{"formula": "α-Al2O3", "sg": "R-3c", "case": "Fe on Al's site, neutral, 5 unpaired electrons", "xc": "r2SCAN + T-matrix", "remark": "not checked against measurements; leaves out scattering by the defect's spin or reorientation", "phonon-scattering resonance frequency f_res [THz]": 6.1}
{"formula": "w-AlN", "case": "Cd at the Al position, spin magnetic moments of 2 and 1 μB in charge states +1 and 0, respectively", "xc": "DD-r2SCAN", "ε(0/+) − Ev [eV]": 0.82, "Ec − ε(0/+) [eV]": 5.82}
{"formula": "gas-phase reaction Te(SiMe3)2 + H2O → Te(SiMe3)(OH) + SiHMe3", "xc": "r2SCAN-D4//PBE0-D3(BJ)", "remark": "not checked against measurements; the barrier from the reactants' complex may be much higher", "single-step enthalpy barrier at 298 K from separated reactants [kJ/mol]": 278.9}
{"formula": "non-crystalline In–Ga–Zn oxide with [In]:[Ga]:[Zn] = 2:1:1", "case": "O atom (bonded to 2 In and 1 Ga at 1.96 to 2.11 Å), quenched sample no. 4, free of defects", "xc": "LAK on r2SCAN geometries", "remark": "such values missed their lab check; a learned potential made the glass; the sign means little, as η is near 1", "oxygen-17 quadrupolar coupling C_Q [MHz]": -3.46}
{"formula": "Ti3SiC2", "sg": "P63/mmc", "case": "Ru interstitial defect", "xc": "optB86b-vdW on r2SCAN geometries", "remark": "not checked against measurements", "dissolution energy of Ru, referenced to bulk Ru [eV]": 0.88}
{"formula": "monoclinic HfO2", "case": "complex formed by Sr at the Hf position and a H interstitial defect, spin magnetic moments of 1 and 0 μB in charge states +2 and +1, respectively, metastable in charge state +1", "xc": "HISS", "remark": "from an extrapolated curve; such values missed their lab check", "lattice relaxation energy in charge state +2, starting from the relaxed structure of charge state +1 [eV]": 1.37, "Huang–Rhys S of the final charge state +2 after a vertical transition at the geometry of charge state +1": 44}
{"formula": "the gas-phase dissociative ionization e⁻ + MoMeCl2 → MoCl2⁺ + CH3 + 2 e⁻", "xc": "ωB97M-V//ωB97X-D3(BJ)", "remark": "not checked against measurements", "thermochemical threshold at 0 K [eV]": 11.15}
{"formula": "C", "sg": "Fd-3m", "case": "substitutional F, spin magnetic moments of 1 and 2 μB in charge states 0 and -1, respectively", "xc": "HISS", "remark": "may be a broken-symmetry spin state; this method missed its lab check", "ε(-/0) − Ev [eV]": 4.19, "Ec − ε(-/0) [eV]": 1.83}